{"compound": "ordered In₀.₅Ga₀.₅S", "space_group": "P6₃mc", "system": "freestanding sheet, 3L", "method": "rev-vdW-DF2", "remark": "doubtful", "electron affinity [eV]": 5.5}
{"compound": "Ag1 Cl3 Mg1", "space_group": "R3̄", "system": "(112̄0) facet, slab thickness = 9.7 Å", "method": "r²SCAN+D4", "electron affinity [eV]": 3.8}
{"compound": "SiTe2", "system": "sheet", "method": "HISS", "electron affinity [eV]": 3.4}
{"compound": "Ba1 Cr1 O4 Sr1", "space_group": "P2₁/m", "system": "(010) facet, slab thickness = 14.4 Å", "method": "DFT-PBEsol", "electron affinity [eV]": 2.7}
{"compound": "AuCoO2", "space_group": "R-3m", "system": "(11-20) surface, 7.2 Å film", "method": "hybrid DFT (HSE06)", "electron affinity [eV]": 4.2}
{"compound": "Hf1 Se4 Te1", "space_group": "P2/m", "system": "freestanding sheet, 2L", "method": "HSE06+D3(BJ)", "electron affinity [eV]": 4.5}
{"compound": "Ga1 Rh1 Se3", "space_group": "P2₁/m", "system": "freestanding sheet, 3L", "method": "HSE06+D3", "electron affinity [eV]": 4.4}
{"compound": "ordered PbSe₀.₅Te₀.₅", "space_group": "I4₁/amd", "system": "(100) facet, slab thickness = 6.3 Å", "method": "HISS+SOC", "electron affinity [eV]": 3.5}
{"compound": "Cu1 K2 Nb1 Se4", "space_group": "Fddd", "system": "(010) facet, slab thickness = 6.7 Å", "method": "DFT-PBEsol", "electron affinity [eV]": 2.9}
{"compound": "S1 Se2 Sr3", "space_group": "Immm", "system": "(010) facet, slab thickness = 9.2 Å", "method": "rSCAN", "electron affinity [eV]": 2.0}
{"compound": "Ce1 Cl1 Te1", "space_group": "P4/nmm", "system": "(001) facet, slab thickness = 8.1 Å", "method": "HISS", "remark": "doubtful", "electron affinity [eV]": 4.7}
{"compound": "Cl5 Fr2 Mo1 O1", "space_group": "I4mm", "system": "(100) facet, slab thickness = 3.6 Å", "method": "DFT (r2SCAN)", "electron affinity [eV]": 4.0}